Calculated properties

r²SCAN-D4/SMD//B3LYP-D4 with no outer waters gives the aqueous equilibrium [Ce(H2O)9]⁴⁺ + NO3⁻ ⇌ [Ce(NO3)(H2O)8]³⁺ + H2O (ligand, in any protonation state: nitrate) (remark: the same calculation in ωB97M-V/SMD missed its lab check; the method's mean absolute error on like measurements is 10.1 log units) a log10 of the complex formation constant at 25 °C of 4.6.

ωB97M-V/SMD//B3LYP-D4 with 12 explicit outer waters gives the reaction [Ce(H2O)8]³⁺ + C6H5O7³⁻ = [Ce(C6H5O7)(H2O)6] + 2 H2O in water (ligand, in any protonation state: citrate) (remark: this method missed its lab check; the method's mean absolute error on like measurements is 2.5 log units) a log10 of the complex formation constant at 25 °C of 10.8 and a standard molar Gibbs energy of reaction at 25 °C of -61.6 kJ/mol.

ωB97M-V/SMD//B3LYP-D4 with 12 explicit outer waters predicts that [Pt(C3H4N2)(H2O)3]²⁺(aq) + C3H4N2(aq) ⇌ [Pt(C3H4N2)2(H2O)2]²⁺(aq) + H2O (ligand, in any protonation state: imidazole) (remark: this method missed its lab check; the method's mean absolute error on like measurements is 2.5 log units) has a log10 of the complex formation constant at 25 °C of 13.9 and a standard molar Gibbs energy of reaction at 25 °C of -79.5 kJ/mol.

LC-ωPBE-D3(BJ)/SMD//B3LYP-D4 with no outer waters predicts that the aqueous equilibrium [Au(NH2OH)(H2O)]⁺ + NH2OH ⇌ [Au(NH2OH)2]⁺ + H2O (ligand, in any protonation state: hydroxylamine) (remark: the same calculation in ωB97M-V/SMD missed its lab check; the method's mean absolute error on like measurements is 10.4 log units) has a log10 of the complex formation constant at 25 °C of 9.6.

PBE0-D3(BJ)/SMD//B3LYP-D4 with 12 explicit outer waters gives the aqueous equilibrium [Ce(H2O)8]³⁺ + C2H4O7P2⁴⁻ ⇌ [Ce(C2H4O7P2)(H2O)4]⁻ + 4 H2O (ligand, in any protonation state: 1-hydroxyethane-1,1-diphosphonate) (remark: the same calculation in ωB97M-V/SMD missed its lab check; the method's mean absolute error on like measurements is 3.3 log units) a log10 of the complex formation constant at 25 °C of 20.2.

ωB97M-V/SMD//B3LYP-D4 with no outer waters gives the complexation equilibrium [In(C2H4NO2)2(H2O)2]⁺ + C2H4NO2⁻ ⇄ [In(C2H4NO2)3] + 2 H2O in water (ligand, in any protonation state: glycinate) (remark: this method missed its lab check; the method's mean absolute error on like measurements is 9.3 log units) a log10 of the complex formation constant at 25 °C of 14.9 and a standard molar Gibbs energy of reaction at 25 °C of -85.1 kJ/mol.

PBE0-D3(BJ)/SMD//B3LYP-D4 with 12 explicit outer waters gives the binding of C6H5O7³⁻ to [VO(H2O)5]²⁺ in water to give [VO(C6H5O7)(H2O)2]⁻ and 3 H2O (ligand, in any protonation state: citrate) (remark: the same calculation in ωB97M-V/SMD missed its lab check; the method's mean absolute error on like measurements is 3.3 log units; a structure keeps a stray imaginary mode) a log10 of the complex formation constant at 25 °C of 15.7.

ωB97M-V/C-PCM//B3LYP-D4 with no outer waters gives the ligand substitution [Hg(C2H8N2)(H2O)3]²⁺ + C2H8N2 ⇄ [Hg(C2H8N2)2]²⁺ + 3 H2O in aqueous medium (ligand, in any protonation state: ethylenediamine) (remark: the same calculation in ωB97M-V/SMD missed its lab check) a log10 of the complex formation constant at 25 °C of 19.4.